Simulation summary

At the DFT-r2SCAN level, rhombohedral NbVCSi [R3m, No. 160] shows an average DOS within approximately ±0.2 eV of the Fermi level of 0.902 states/eV per atom and a mean magnitude of the group velocity on the Fermi surface of 3.526 10⁵ m/s.
According to DFT-PBE, rhombohedral Be3HgS2Te2 [R3m, No. 160] has a heat of formation of -0.4 eV/atom.
According to MACE-MPA-0+D3(BJ) (machine-learned potential), K3Mo2Cl9 [P63/mmc] has a wavenumber of the lowest-lying optical phonon at the Brillouin zone centre (negative if imaginary) of -31.39 cm^-1.
At the PET-OMat-S (machine-learned potential) level, trigonal Co5CuSn6 [P-3m1, No. 164] shows a wavenumber of the lowest-lying optical phonon at the Brillouin zone centre (negative if imaginary) of 56.09 cm^-1.
At the DFT-PBE level, tetragonal Ti2Co3Al3 [P-4m2, No. 115] (-0.75% biaxial strain in the (001) plane) shows an average DOS within approximately ±0.2 eV of the Fermi level of 0.992 states/eV per atom, an elastic strain energy of 1.079 meV/atom and an average in-plane stress (tensile positive) of -1.575 GPa.
According to DFT (LDA), HfSSe [P3m1] has a B_0 of 43 GPa.
According to DFT (LDA), HfSi4C4Sn [R3m] has an average DOS within approximately ±0.2 eV of the Fermi level of 0.267 states/eV per atom.
At the DFT-PBEsol level, hexagonal Nb3Al3C5 [P63/mmc, No. 194] shows a B_0 of 233 GPa.
At the DFT (LDA) level, tetragonal ordered In0.5Ga0.5P0.5As0.5 [P-4m2, No. 115] (+0.75% biaxial strain in the (001) plane) shows an average volume per atom of 24 Å³/atom.
According to vdW-DF2, B1 hafnium carbide (+1.12% shear strain between [001] and [110]) has a wavenumber of the lowest-lying optical phonon at the Brillouin zone centre (negative if imaginary) of 379.0 cm^-1.
According to rSCAN, rhombohedral CsLaCl4 [R-3m, No. 166] (at 1.5 GPa) has a calculated smallest direct gap of 4.742 eV.
At the DFT-r2SCAN level, BaAl2TiO6 [P4/mmm] shows a calculated smallest direct gap of 1.020 eV.
According to PET-OMat-S (machine-learned potential), LiAlS2 [R-3m] has a heat of formation of -1.2 eV/atom.
According to DFT-PBEsol, beta-silicon carbide (-1.2% uniaxial strain along [001]) has a wavenumber of the lowest-lying optical phonon at the Brillouin zone centre (negative if imaginary) of 789.2 cm^-1, a mean electronic dielectric constant ε_∞ of 7.058, a n_avg (long-wavelength limit, mean over directions) of 2.657 and an optical birefringence (extraordinary minus ordinary) of -0.011. Measurements on unstrained SiC (3C, F-43m) find an electronic permittivity of 6.52 (index squared extrapolated to zero photon energy, refractive index extrapolation). Measurements on unstrained SiC (moissanite, P63mc) find a size of the birefringence of 0.043 (synthetic). Measurements on unstrained SiC (zincblende, F-43m) find a refractive index of 2.6.
According to DFT-r2SCAN, monoclinic Cu2CdSnO4 [C2/m, No. 12] (+1.5% biaxial strain in the (001) plane, other dimensions held) has an average distance from each atom to its closest neighbor of 1.941 Å, a min. Sn–1NN distance of 2.051 Å and a longest Sn–X distance (X = first-shell neighbor) of 2.145 Å.
According to DFT-PBEsol, trigonal Zn2HgSeTe2 [P3m1, No. 156] (remark: doubtful) has an elastic constant C44 of 17.46 GPa, a Poisson's ratio (Hill) of 0.338, a longitudinal sound speed in the polycrystalline material of 3.342 km s⁻¹, a shear sound speed (polycrystalline) of 1.652 km s⁻¹ and a Debye temperature Θ_D from the average sound velocity of 181.3 K.